Computed values

With DFT-PBEsol, we obtain for the (101) surface of Hf5MnSb2 [I4/mcm] (12.2 Å film) a surface energy of 1.8 J/m².

Calculations on the (010) surface of monoclinic Nb2O6Y [C2/m] (slab thickness = 3.8 Å) with HISS (remark: doubtful: it includes the strain energy of another functional's geometry) yield a surface energy of 0.8 J/m².

Calculations on the (100) surface of tetragonal Br3CsCu [I4/mmm] (slab thickness = 14.6 Å) with DFT (LDA) yield a surface energy of 0.3 J/m².

Calculations on the (100) surface of orthorhombic As4B2In3P [Imm2] (slab thickness = 5.7 Å) with PET-OMat-S (machine-learned potential) yield a surface energy of 0.4 J/m².

With DFT-HSE06, we obtain for the (110) surface of cubic CoRhTiZn [F-43m] (slab thickness = 4.2 Å) (remark: doubtful: it includes the strain energy of another functional's geometry) a surface energy of 2.3 J/m².

With BEEF-vdW, we obtain for the (100) surface of AgInS2 [Pmn21] (10.3 Å film) (remark: doubtful: it includes the strain energy of another functional's geometry) a surface energy of 0.3 J/m².

With DFT (LDA), we obtain for the (100) surface of tetragonal Rh2YZn2 [P4/mbm] (slab thickness = 10.8 Å) (remark: doubtful: it includes the strain energy of another functional's geometry) a surface energy of 2.4 J/m².

With PET-OMat-S (machine-learned potential), we obtain for the (010) surface of orthorhombic Al2Pt3ZnZr3 [Amm2] (slab thickness = 12.2 Å) a surface energy of 1.9 J/m².

With DFT-HSE06, we obtain for the (100) surface of CdHg2Zn2Te5 [C2] (15.0 Å film) a surface energy of 0.4 J/m².

Calculations on the (10-11) surface of rhombohedral Mo2Nb2V3 [R-3m] (slab thickness = 11.2 Å) with DFT-r2SCAN yield a surface energy of 2.9 J/m².

Calculations on the (11-20) surface of rhombohedral AgMgSrZn [R3m] (slab thickness = 7.0 Å) with DFT-r2SCAN yield a surface energy of 0.7 J/m².

Calculations on the (100) surface of tetragonal MoSc2Si2 [P4/mbm] (slab thickness = 13.3 Å) with DFT (LDA) (remark: doubtful: it includes the strain energy of another functional's geometry) yield a surface energy of 2.5 J/m².

With DFT-HSE06, we obtain for the (001) surface of orthorhombic RuV11 [Immm] (slab thickness = 6.2 Å) (remark: doubtful: it includes the strain energy of another functional's geometry) a surface energy of 3.0 J/m².

Calculations on the (11-20) surface of Sr2P [R-3m] (11.1 Å film) with PET-MAD-S 1.6 (machine-learned potential) yield a surface energy of 0.7 J/m².

With DFT-r2SCAN, we obtain for the (010) surface of monoclinic AuFeSb4 [P21/c] (slab thickness = 9.6 Å) (remark: doubtful: it includes the strain energy of another functional's geometry) a surface energy of 0.7 J/m².

With DFT (LDA), we obtain for the (11-20) surface of hexagonal IrPd5 [P-6m2] (slab thickness = 4.1 Å) (remark: doubtful: it includes the strain energy of another functional's geometry) a surface energy of 2.5 J/m².